First-principles data

Al3P2As [P-4m2, tetragonal], neutral aluminum antisite on the arsenic site, supercell size: 48 atoms | mTASK (remark: doubtful) | cell spin magnetic moment: 2.014 μB
Sc3Te4 [Pbam, orthorhombic], neutral tellurium self-interstitial, 28-atom supercell, Sc-rich conditions | PET-OMAD-S (machine-learned potential) | ΔEf: 4.21 eV
Ti2Ta2Co [I4/mmm, tetragonal], neutral titanium antisite on the tantalum site, supercell size: 25 atoms | r2SCAN (remark: doubtful) | cell spin magnetic moment: 0.838 μB
AA-stacked graphite (C), neutral single vacancy, supercell size: 72 atoms | HSE06 (remark: doubtful: a hybrid seldom loses a moment, so this one has probably kept a false state from its start) | calculated HOMO-LUMO gap: 0.000 eV | cell spin magnetic moment: 0.001 μB | largest local magnetic moment (spin contribution): 0.002 μB
AgVF6 [R-3, rhombohedral], neutral vacant silver site, supercell size: 32 atoms | HSE06 | calculated max. energy gap near EF: 1.590 eV | calculated HOMO-LUMO gap: 0.000 eV | cell spin magnetic moment: 1 μB | largest local magnetic moment (spin contribution): 0.275 μB
Ca2MnNi4As3 [P-4m2], neutral Ni vacancy (site 2 of 3), 30-atom cell | r2SCAN+rVV10 (remark: not the ground state) | mean density of states in a window of roughly ±0.4 eV centred on EF: 0.574 states/eV per atom | spin polarization P close to the Fermi level: 2.44 % | cell spin magnetic moment: 12.19 μB | largest local magnetic moment (spin contribution): 3.887 μB
Nb5Fe [P4/mmm, tetragonal] | HSE06 | mean density of states in a window of roughly ±0.4 eV centred on EF: 0.810 states/eV per atom | spin polarization P close to the Fermi level: 7.59 % | largest local magnetic moment (spin contribution): 2.574 μB
FeRu3P4 [C2, monoclinic] | PBEsol | density ρ: 7.776 g/cm^3 | average nearest-neighbor distance: 2.315 Å | a: 5.843 Å | length of lattice vector b: 6.633 Å | cell parameter along the c axis: 5.916 Å | β (conventional cell): 115.9 deg